DFT results

[Boltzmann equation in r²SCAN] LiInCr4S8 (F-43m): relative coherence contribution to the lattice thermal conductivity at room temperature (BTE, r2SCAN) = 1.46 %, mean relative phonon linewidth at room temperature (BTE, r2SCAN) = 0.49 %
[Boltzmann equation in r²SCAN] Li2GeSe3 (Cmc21): relative coherence contribution to the lattice thermal conductivity at room temperature (BTE, r2SCAN) = 4.21 %, ratio of maximum to minimum directional lattice thermal conductivity at room temperature from the Boltzmann transport equation with the r2SCAN functional = 1.34, 300 K lattice thermal conductivity (LTC) in the lowest-κ direction from r2SCAN Boltzmann transport calculations = 2.47 W/(m·K), mean relative phonon linewidth at room temperature (BTE, r2SCAN) = 2.13 %, r2SCAN BTE lattice thermal conductivity at room temperature, averaged over x, y and z = 2.86 W/(m·K)
[Boltzmann equation in r²SCAN+rVV10] AuSeO3 (P-1): relative coherence contribution to the lattice thermal conductivity at room temperature (BTE, r2SCAN) = 4.99 %, maximum-to-minimum directional phonon thermal conductivity ratio at room temperature from vdW-corrected r²SCAN = 3.36, 300 K lattice thermal conductivity (LTC) in the lowest-κ direction from r2SCAN Boltzmann transport calculations = 1.57 W/(m·K), mode-averaged phonon linewidth normalized by frequency at room temperature in r2SCAN with van der Waals corrections = 2.1 %, r2SCAN BTE lattice thermal conductivity at room temperature, averaged over x, y and z = 3.40 W/(m·K)
[Boltzmann equation in r²SCAN] TlAgO2 (R-3m): relative coherence contribution to the lattice thermal conductivity at room temperature (BTE, r2SCAN) = 2.02 %, mean relative phonon linewidth at room temperature (BTE, r2SCAN) = 3.80 %
[Boltzmann equation in r²SCAN] rhombohedral Al4C3: relative coherence contribution to the lattice thermal conductivity at room temperature (BTE, r2SCAN) = 1.19 %, ratio of maximum to minimum directional lattice thermal conductivity at room temperature from the Boltzmann transport equation with the r2SCAN functional = 1.01, 300 K lattice thermal conductivity (LTC) in the lowest-κ direction from r2SCAN Boltzmann transport calculations = 28.29 W/(m·K), mean relative phonon linewidth at room temperature (BTE, r2SCAN) = 1.21 %, r2SCAN BTE lattice thermal conductivity at room temperature, averaged over x, y and z = 28.45 W/(m·K), average lattice thermal conductivity at room temperature for a grain size of 50 nm (r2SCAN) = 13.6 W/(m·K)
[Boltzmann equation in r²SCAN] Cd2Si2AsP3 (C2): relative coherence contribution to the lattice thermal conductivity at room temperature (BTE, r2SCAN) = 0.74 %, ratio of maximum to minimum directional lattice thermal conductivity at room temperature from the Boltzmann transport equation with the r2SCAN functional = 1.09, 300 K lattice thermal conductivity (LTC) in the lowest-κ direction from r2SCAN Boltzmann transport calculations = 9.61 W/(m·K), mean relative phonon linewidth at room temperature (BTE, r2SCAN) = 0.94 %, r2SCAN BTE lattice thermal conductivity at room temperature, averaged over x, y and z = 10.01 W/(m·K)
[Boltzmann equation in r²SCAN] BeGeP2 (I-42d): relative coherence contribution to the lattice thermal conductivity at room temperature (BTE, r2SCAN) = 0.34 %, ratio of maximum to minimum directional lattice thermal conductivity at room temperature from the Boltzmann transport equation with the r2SCAN functional = 1.05, 300 K lattice thermal conductivity (LTC) in the lowest-κ direction from r2SCAN Boltzmann transport calculations = 66.40 W/(m·K), mean relative phonon linewidth at room temperature (BTE, r2SCAN) = 0.21 %, r2SCAN BTE lattice thermal conductivity at room temperature, averaged over x, y and z = 67.57 W/(m·K)
[Boltzmann equation in r²SCAN] 27R-SiC (R3m): relative coherence contribution to the lattice thermal conductivity at room temperature (BTE, r2SCAN) = 0.38 %, ratio of maximum to minimum directional lattice thermal conductivity at room temperature from the Boltzmann transport equation with the r2SCAN functional = 1.27, 300 K lattice thermal conductivity (LTC) in the lowest-κ direction from r2SCAN Boltzmann transport calculations = 313.68 W/(m·K), mean relative phonon linewidth at room temperature (BTE, r2SCAN) = 0.13 %, r2SCAN BTE lattice thermal conductivity at room temperature, averaged over x, y and z = 370.12 W/(m·K), average lattice thermal conductivity at room temperature for a grain size of 20 nm (r2SCAN) = 31.2 W/(m·K); vs experimental value: SiC (α, P63mc): thermal conductivity = 500 W/(m K) (298 K)
[Boltzmann equation in r²SCAN] Ga2BaTe2Se2 (Cccm): relative coherence contribution to the lattice thermal conductivity at room temperature (BTE, r2SCAN) = 6.26 %, lattice thermal conductivity anisotropy κ_max/κ_min at room temperature (r2SCAN) = 2.61, minimum over directions of the r2SCAN lattice thermal conductivity (LTC) at room temperature = 0.88 W/(m·K), mean relative phonon linewidth at room temperature (r2SCAN) = 1.8 %, r2SCAN BTE lattice thermal conductivity at room temperature, averaged over x, y and z = 1.40 W/(m·K)
[Boltzmann equation in r²SCAN] Rh2CdO4 (Fd-3m): relative coherence contribution to the lattice thermal conductivity at room temperature (BTE, r2SCAN) = 2.00 %, ratio of maximum to minimum directional lattice thermal conductivity at room temperature from the Boltzmann transport equation with the r2SCAN functional = 1.00, 300 K lattice thermal conductivity (LTC) in the lowest-κ direction from r2SCAN Boltzmann transport calculations = 25.14 W/(m·K), mean relative phonon linewidth at room temperature (BTE, r2SCAN) = 0.50 %, lattice thermal conductivity (κxx + κyy + κzz)/3 at room temperature in r2SCAN = 25.1 W/(m·K)
[Boltzmann equation in r²SCAN] Ti3Ca2O8 (C2/m): relative coherence contribution to the lattice thermal conductivity at room temperature (BTE, r2SCAN) = 25.93 %, ratio of maximum to minimum directional lattice thermal conductivity at room temperature from the Boltzmann transport equation with the r2SCAN functional = 1.20, 300 K lattice thermal conductivity (LTC) in the lowest-κ direction from r2SCAN Boltzmann transport calculations = 2.77 W/(m·K), mean relative phonon linewidth at room temperature (r2SCAN) = 7.1 %, r2SCAN BTE lattice thermal conductivity at room temperature, averaged over x, y and z = 3.06 W/(m·K)
[Boltzmann equation in r²SCAN] MgCr2S4 (Fd-3m): relative coherence contribution to the lattice thermal conductivity at room temperature (BTE, r2SCAN) = 1.86 %, mean relative phonon linewidth at room temperature (BTE, r2SCAN) = 0.43 %